pristine Cu(100), reaction [C4H9S]* + Hf(NMe2)4 → NMe2* + [C4H9S]Hf(NMe2)3* (Hf(NMe2)4 = tetrakis(dimethylamido)hafnium) at a full inhibitor layer of butanethiol (bound by BuSH → C4H9S* + ½ H2; 5.9 per nm²), 1.01 nm² periodic slab, gas held at 10 Pa by transition-state theory on optB88-vdW//r²SCAN+rVV10 (remark: not checked against measurements; a higher saddle may lie on the way; a product has no bond to the surface, and might desorb; a surface atom is drawn up, over an unknown barrier; an inhibitor lifts off the surface, over an unknown barrier; from a constrained structure, not a true saddle; includes a rearrangement of the surface; the product can fall back, so it assumes a further step that takes 1 s; the separated products may be too high; the top may be a constrained point on the way into the layer; with estimated vibrations) => log10 of the net turnover frequency in s⁻¹ at 150 °C, neglecting competing reactions -30.2, log10 of the net turnover frequency in s⁻¹ at 250 °C, neglecting competing reactions -28.0, log10 of the net turnover frequency in s⁻¹ at 350 °C, neglecting competing reactions -26.4
amorphous HfO₂ with 6.7 OH/nm², reaction C4H11O3Si* + H2O → Si(nBu)(OH)3 + OH* at a full inhibitor layer of butyltrihydroxysilane (bound by Si(nBu)(OH)3 + OH* → SiC4H11O3* + H2O; 4.2 per nm²), 1.19 nm² periodic slab, gas held at 10 Pa by transition-state theory on optB88-vdW//r²SCAN+rVV10 (remark: r2SCAN+rVV10 missed its lab check on layers' densities and losses; a higher saddle may lie on the way; a lower path may exist; one patch of a glass that a learned potential made; the loss may only thin the layer; the reference surface relaxed to a lower form) => log10 of the net turnover frequency in s⁻¹ at 150 °C, neglecting competing reactions -6.0, log10 of the net turnover frequency in s⁻¹ at 250 °C, neglecting competing reactions -3.0, log10 of the net turnover frequency in s⁻¹ at 350 °C, neglecting competing reactions -1.1, log10 of the net turnover frequency in s⁻¹ at 450 °C, neglecting competing reactions -0.5
clean TiN(100), reaction Mo(cht)(CO)3 → C10H7MoO3* + H* (by C-H scission, on the surface's metal atoms; Mo(cht)(CO)3 = tricarbonyl(cycloheptatriene)molybdenum) at a full inhibitor layer of ethanol (bound by EtOH → C2H5O* + ½ H2; 6.7 per nm²), 1.78 nm² periodic slab, gas held at 10 Pa by transition-state theory on r²SCAN+rVV10 (remark: not checked against measurements; from a constrained structure, not a true saddle; its electronic state is in doubt; other bonds change too; the final products' energy is unknown; with estimated vibrations) => log10 of the net turnover frequency in s⁻¹ at 150 °C, neglecting competing reactions -31.8, log10 of the net turnover frequency in s⁻¹ at 250 °C, neglecting competing reactions -26.3, log10 of the net turnover frequency in s⁻¹ at 350 °C, neglecting competing reactions -22.6
Si(110), with one H on each top Si atom, reaction Si-H* + Hf(NEtMe)4 → Si-NEtMe* + HfH(NEtMe)3 (Hf(NEtMe)4 = tetrakis(ethylmethylamido)hafnium), 1.25 nm² cell, gas at 10 Pa by transition-state theory on rev-vdW-DF2//r²SCAN+rVV10 (remark: this method missed its lab check on sticking probabilities; crowded by its periodic images; from a constrained structure, not a true saddle; with estimated vibrations) => log10 of the net turnover frequency in s⁻¹ at 150 °C, neglecting competing reactions -12.5, log10 of the net turnover frequency in s⁻¹ at 250 °C, neglecting competing reactions -10.6, log10 of the net turnover frequency in s⁻¹ at 350 °C, neglecting competing reactions -9.3, log10 of the net turnover frequency in s⁻¹ at 450 °C, neglecting competing reactions -8.4